First-principles data

When aqueous [In(C2H6O7P2)(H2O)4]⁺ (octahedral, singlet, ligand bound by 2 phosphoryl O, protonated at alcohol O and phosphoryl O ×2; ligand, in any protonation state: 1-hydroxyethane-1,1-diphosphonate) is calculated with ωB97M-V/SMD//B3LYP-D4 with no outer waters, the Wiberg bond order from In to the ligand's phosphoryl O is 0.38, the lowest Wiberg bond order from In to water is 0.31 and the highest Wiberg bond order from In to water is 0.32.